[DFT-PBEsol] ZnN₂O₆ (Pa3̄, cubic), Ga at the Zn position, substitution level 1/4: lattice parameter along the a axis = 7.450 Å, ⟨d⟩ from the doped site to its 6 NNs = 2.002 Å, per-atom volume change ΔV/V0 = -1.781 %
[DFT-r2SCAN] AlGaSc₄N₆ (C2/m, monoclinic): lattice parameter along the a axis = 15.99 Å, b-axis lattice constant = 3.112 Å, cell length c = 5.391 Å, volumetric mass density = 4.743 g/cc, mean NN distance = 2.165 Å, average nearest-neighbor distance around Ga (CN = 6) = 2.155 Å
[DFT-PBE] La2GaAlO6 (R-3), Hg substituting for Ga, 1 in 4: lattice parameter along the a axis = 5.577 Å, cell length c = 13.49 Å, ⟨d⟩ from the doped site to its 6 NNs = 2.238 Å, per-atom volume change ΔV/V0 = 3.854 %
[DFT-PBEsol] Y₂SbNbO₈ (C2, monoclinic): lattice parameter along the a axis = 6.993 Å, b-axis lattice constant = 10.89 Å, cell length c = 5.057 Å, volumetric mass density = 5.926 g/cc, mean NN distance = 1.974 Å, average nearest-neighbor distance around Sb (CN = 4) = 1.947 Å
[DFT-PBEsol] AlIn₂P₂Sb (P3m1, trigonal): lattice parameter along the a axis = 4.212 Å, cell length c = 20.71 Å
[DFT-PBEsol] SnTiCd₂O₆ (R3, rhombohedral): lattice parameter along the a axis = 5.372 Å, cell length c = 14.84 Å, volumetric mass density = 6.546 g/cc, mean NN distance = 2.021 Å, average nearest-neighbor distance around Cd (CN = 6) = 2.327 Å
[DFT-PBE] ordered Zn₀.₅Hg₀.₅S (Cm, monoclinic), Mg at the Hg position (site 2 of 2), substitution level 1/9: lattice parameter along the a axis = 6.972 Å, b-axis lattice constant = 12.09 Å, cell length c = 6.589 Å, ⟨d⟩ from the doped site to its 4 NNs = 2.504 Å, per-atom volume change ΔV/V0 = -0.784 %
[DFT-PBEsol] ordered Hf₀.₂₅Ti₀.₇₅O₂ (Immm, orthorhombic): lattice parameter along the a axis = 6.028 Å, b-axis lattice constant = 6.552 Å, cell length c = 6.603 Å